Calculated properties

formula	space group	case	functional	remark	surface energy [J/m2]
(11-20) LiGeBiTe3 surface	P3m1, #156	4.3 Å film	r²SCAN	-	0.2
(010) GaAuTe3 surface	P-1, #2	19.2 Å film	GGA-PBEsol	-	0.2
K2VCl3F	Immm	(010) surface, 7.3 Å film	LDA+U	not the ground state; doubtful: it includes the strain energy of another functional's geometry	0.5
MgPt2In	I4/mmm	(100) surface, 10.4 Å film	HSE	doubtful: it includes the strain energy of another functional's geometry	1.3
Ca5LaN4	C2/m	(010) surface, 7.2 Å film	r²SCAN	-	0.9
(11-20) CuY2As2 surface	P63/mmc, #194	6.1 Å film	r²SCAN	-	1.4
(101) Sn5Mg2 surface	P4/mbm, #127	7.7 Å film	r²SCAN	-	0.5
(110) HfSc4Mg3 surface	P4/mmm, #123	6.8 Å film	PET-MAD-S 1.6 (machine-learned potential)	-	1.2